Simulation summary

At the r2SCAN on HSE06 geometries level, a Mg–N defect pair (Mg_Al–N_O) in alpha-alumina in R-3c, No. 167 (charge -1, spin 1/2, about C1 symmetry, nucleus: N with 3 Al at 1.86 to 1.96 Å and 1 Mg at 2.18 Å, part of the defect and with the most spin) shows a quadrupole coupling eQVzz/h of ¹⁴N of 6.22 MHz and a net spin on the atom (in its Voronoi cell) of 0.829 electrons.
According to DFT-HSE06, a Si–H defect pair (Si_Ge–H_i) in diamond-cubic germanium (net spin 0 μB at charge +1 and 1 μB at charge 0) (remark: one charge is never the lowest (negative U); such barriers missed their lab check, and real ones can be far lower) has a classical capture barrier from the configuration-coordinate curves (hole capture at charge 0) of 1.59 eV.
At the r2SCAN+rVV10 level, the etch step SF4(g) → F (on 1 Zn) + SF3 (on 1 S and 1 Zn) (SF4 breaking its S-F bond) on clean zb ZnS(110) slab (1.22 nm² cell) shows a zero-point correction to the activation barrier (from the adsorbed state) of -0.02 eV, a zero-point correction to the transition-state energy (relative to the separated reactants) of -0.01 eV, a zero-point correction to the adsorption energy before reaction of 0.01 eV and a zero-point correction to the reaction energy (from the separated reactants to the product) of -0.03 eV.
At the harmonic transition-state theory on rev-vdW-DF2 level, the reaction Al(CH3CH(CH2)CH3)3* + CuI* → Al(CH3CH(CH2)CH3)3I* + Cu* on Al/Cu-terminated θ-CuAl2(101) (remark: this method missed its lab check on barriers; only an estimate, as no saddle converged) shows a log10 of the forward rate constant in s⁻¹ (200 °C, per site at unit coverages) of 7.9, a log10 of the forward rate constant in s⁻¹ (300 °C, per site at unit coverages) of 8.6, a log10 of the forward rate constant in s⁻¹ (400 °C, per site at unit coverages) of 9.2 and a log10 of the backward rate constant in s⁻¹ (300 °C, per site at unit coverages) of 11.0.